crystal; case; functional; remark; height of the mobile cation above the layer's middle [Å]
CuInP₂S₆ monolayer (CuInP₂S₆-type); biaxial strain ε = -1%, optimized from a polar starting geometry, P↑; r²SCAN+rVV10; this method missed its lab check; 1.364